When Au at the coincidence-site interface joining Mo(110) to TiN(001) (substituting on the most compressed Mo site, one solute atom per 0.84 nm², matched at 12:10 surface cells, rotated by 26.2°, TiN strained by -1.9% and -4.1%) is calculated with r2SCAN meta-GGA (remark: not checked against measurements; an idealized interface, with no sites tried inside the TiN), the impurity segregation energy with respect to the substitutional position in bulk Mo (negative = attractive) is -0.45 eV.

When a PKA on the N sublattice of gallium nitride (GaN) (#186) (wurtzite phase, primary knock-on atom with 4 Ga nearest neighbors, 192-atom simulation cell, T = 0 K, initial velocity along [0.11 0.08 -0.19 -1], 10° from the vector to a nearest neighbor, aimed 0.3 Å wide of the Ga atom 1.9 Å ahead, one 32.6 eV recoil event) is calculated with r2SCAN meta-GGA (remark: not checked against measurements), the trajectory's peak potential energy above that of the defect-free crystal is 26.22 eV.

We ran HSE06 hybrid DFT on Ga vacancy near the pseudomorphic Al0.5Ga0.5N/GaN(0001) interface (depth 1.0 Å in GaN, interface 1 = Ga-polar (0001) GaN meeting Al0.5Ga0.5N, 4 N nearest neighbours) (remark: one site in one model) and found that its total spin magnetization in charge state -2 is 1 μB, its shortest N–N internuclear distance across the vacancy with defect charge q = -2 is 3.45 Å and its Hirshfeld spin on the main spin-bearing atom, N, q = -2 is 0.74 μB.

When gaseous IrCp(C2H4)2 (name: (cyclopentadienyl)bis(ethylene)iridium) is calculated with G0W0@ωB97X-D3(BJ)//ωB97X-D3(BJ) (remark: not checked against measurements), the ionisation energy of occupied level 7, counted from the highest, degenerate levels grouped is 10.6 eV, the ionisation energy of occupied level 8, counted from the highest, degenerate levels grouped is 10.7 eV, the ionisation energy of occupied level 9, counted from the highest, degenerate levels grouped is 11.9 eV, the ionisation energy of occupied level 10, counted from the highest, degenerate levels grouped is 12.7 eV, the ionisation energy of occupied level 11, counted from the highest, degenerate levels grouped is 13.4 eV and the ionisation energy of occupied level 12, counted from the highest, degenerate levels grouped is 13.9 eV.

We ran PBEsol ΔSCF on r2SCAN+rVV10 geometries on an O atom (bonded to H and C, and to Mo of the surface) of intact adsorbed 2,2,6,6-tetramethyl-3,5-heptanedione (enol) on clean Mo(110) (surface coverage 0.65 nm⁻²) (remark: its lab check passed, but had no case like this) and found that its O 1s BE (vs. EF, one-point calibration to experiment) is 533.62 eV.

When the vacancy-Mg pair (V(C)–Mg(Si)) in 4H-CSi (#186) (4H polytype, charge 0, on the C site with 4 Si at 1.88 to 1.90 Å and the Si site with 4 C at 1.88 to 1.89 Å, atom: C with 3 Si at 1.81 to 1.83 Å and 1 Mg at 2.08 Å, 2.1 Å from the defect) is calculated with PBEsol ΔSCF on r2SCAN geometries (remark: such values missed their lab check), the C 1s core-level shift relative to the same site in the perfect crystal is -1.15 eV and the C 1s core-level shift with respect to the site-averaged pristine bulk value is -1.17 eV.

When the gas-phase formation of W(CH3)4F2 and Al(CH3)2F from W(CH3)3F3 and Al(CH3)3 via ligand exchange is calculated with transition-state theory with Eckart tunneling on PBE0-D3(BJ)//ωB97X-D3(BJ) (remark: not checked against measurements; overstated, as the saddle lies below the reactants), the log10 of the bimolecular rate constant in cm³/(molecule·s) at 100 °C (high-pressure limit) is -11.1, the log10 of the bimolecular rate constant in cm³/(molecule·s) at 200 °C (high-pressure limit) is -12.2, the log10 of the bimolecular rate constant in cm³/(molecule·s) at 300 °C (high-pressure limit) is -12.8 and the log10 of the bimolecular rate constant in cm³/(molecule·s) at 400 °C (high-pressure limit) is -13.3.

When the gas-phase dissociative ionization e⁻ + Ni(allyl)(hfac) → Ni(hfac)⁺ + allyl + 2 e⁻ (hfac: hexafluoroacetylacetonato) is calculated with PBE0-D3(BJ)//ωB97X-D3(BJ) (remark: not checked against measurements), the reaction threshold energy from thermochemistry at 0 K is 10.63 eV.

When the band of the O-H stretch of OH bonded to three La (the higher in wavenumber of 2 such; one mode per cell) at the reacting site before the step O-H* + O-HfCl3* → (O)2HfCl2* + HCl (earlier: HfCl4 binds at O-H and loses Cl as HCl) on hydroxylated h-La2O3(0001) (10.0 OH nm⁻²) (1.2 nm² supercell) is calculated with rev-vdW-DF2 (remark: not checked against measurements; one of several forms of this termination), the IIR per cell (E ⊥ surface) is 10 km/mol.

When interstitial H in amorphous In-Ga-Sn-O with an In:Ga:Sn atomic ratio of 4:1:1 (EF at CBM, ½H2 as reference state, 155-atom structure no. 2) is calculated with HISS (remark: a learned potential made the glass; not checked against measurements; includes a lasting rearrangement of the glass), the lowest formation energy over all sites for a hydroxyl next to two trapped electrons at charge -1 is -0.87 eV.

When a C atom (bonded to 2 H, O and C; one of 4 alike) of intact adsorbed Zr(OEt)4 on OH-terminated α-cristobalite SiO2(101) bearing 4.9 single Si–OH groups per square nanometer (surface coverage 0.61 nm⁻²) is calculated with PBEsol ΔSCF on r2SCAN+rVV10 geometries (remark: its lab check passed, but had no case like this), the C 1s binding energy (referenced to the vacuum level of the adsorbate-free surface, calibrated to one measured line) is 291.76 eV.

When Si–Si bond scission by NH2O⁻ in water for the silicon model cluster SiH(SiH3)(OH)–SiH3 (3 added explicit waters, c(etchant) = 1 mol/L, along the associative path) is calculated with ωB97M-V/C-PCM//B3LYP-D4 (remark: this method missed its lab check; the change with temperature is unreliable), the log10 of the Eyring rate constant per bond (s⁻¹) at 80 °C and 1 M etchant is 7.8.